PBE+D3 gives ordered Ga$_{0.375}$Al$_{0.625}$Sb in Cm, monoclinic a mean electron mass of 0.05 m_e.

r²SCAN+D3(BJ) predicts that a sheet of Hf2SnS6 in C2/m (1 layer) has a mean electron mass of 0.47 m_e.

GGA-PBE predicts that the (10-10) surface of ZrN in P6$_{3}$/mmc, hexagonal (11.0 Å thick layer) (remark: doubtful: it includes the strain energy of another functional's geometry) has a surface energy of 2.05 J/m2.

PBE0@PBE predicts that zinc-blende AlSb has a calculated band gap of 2.38 eV. Experimentally, it has a band gap of 1.62 eV (zincblende).

r²SCAN gives Zn$_\text{Ga}$ (4-fold site) in Ga$_{3}$Te$_{4}$ in Fd-3m, cubic (Zn doping level: 8.33%) a lattice constant a of 11.70 Å, a mean distance from the doped site to its 4 nearest neighbours of 2.661 Å and a change in volume per atom of -0.685 %.

r²SCAN gives the (101) surface of SrFe$_{2}$As$_{2}$ in I4/mmm, tetragonal (3.8 Å thick layer) (remark: doubtful) an electron affinity of 4.25 eV.

AM05 gives Y2BiSb in P4/mmm (remark: doubtful: it includes the strain energy of another functional's geometry) an energy of mixing from YBi and YSb in the Fm-3m structure of 4.900 meV/atom.

GGA-PBEsol gives the (100) surface of InAl$_{2}$Sb$_{3}$ in Imm2, orthorhombic (6.7 Å thick layer) a surface energy of 0.59 J/m2.

r²SCAN gives the (110) surface of ordered Sc$_{0.5}$In$_{0.5}$N in P4/mmm, tetragonal (6.8 Å thick layer) a surface energy of 1.13 J/m2.

LDA gives BiSbSeTe$_{2}$ in Pm, monoclinic (remark: doubtful: the gap is so narrow that the bands may be crossed or inverted) a calculated band gap of 0.09 eV.

GGA-PBE gives the (11-20) surface of NaBiS$_{2}$ in R-3m, rhombohedral (8.1 Å thick layer) an ionization energy of 4.87 eV.

PET-MAD-S 1.6 (machine-learned potential) predicts that Sn$_\text{As}$ (site 1 of 5) in Ga$_{2}$Al$_{4}$PAs$_{5}$ in Cm, monoclinic (substituted fraction x = 1/15) has a substitution energy of 2.67 eV.